Calculated properties

* zinc-blende ZnS in F-43m, Sn on Zn's site, charge 0, atom: S with 3 Zn at 2.30 to 2.32 Å and 1 Sn at 2.69 Å, 2.7 Å from the defect: r2SCAN ΔSCF (remark: such values missed their lab check, which had only other elements) S 2p XPS chemical shift relative to the defect-free host -0.60 eV, S 2p initial-state CLS vs. defect-free bulk -0.39 eV, ΔEB(S 2p) due to final-state effects (vs. the pristine host) -0.21 eV
* m-hafnia, S_O–Cu_i pair, charge +1, on the O site with 3 Hf at 2.04 to 2.14 Å, atom: S with 1 Cu at 2.20 Å, 5 Hf at 2.41 to 3.16 Å and 5 O at 2.66 to 2.85 Å, part of the defect: PBEsol ΔSCF on r2SCAN geometries (remark: such values missed their lab check, which had only other elements) ΔEB(S 2p) relative to S_O (q = 0) 0.77 eV
* non-crystalline SiO2 on top of a single MoS2 monolayer, S atom (bonded to 3 Mo at 2.35 to 2.36 Å; 1.0 Å from the defect's centre; 1.8 Å into the monolayer MoS2 from the interface) at an S vacancy (charge +1; spin moment 1 μB; 1.5 Å into the monolayer MoS2 from the interface) in a stack: HSE06 ΔSCF on HSE06+D3(BJ) geometries (remark: atoms' shifts narrowly missed their lab check; one small model of the interface; the mean of any spin-split line; includes a wider rearrangement of the stack; atoms move off their sites) ΔEB(S 2p) relative to the mean defect-free monolayer MoS2 line 0.27 eV
* zinc-blende boron nitride, C_N–S_N pair, charge 0, atom: S with 4 B at 1.78 to 1.79 Å, part of the defect: PBEsol ΔSCF on r2SCAN geometries (remark: such values missed their lab check, which had only other elements) ΔEB(S 2p) relative to S_N (q = +1) -0.83 eV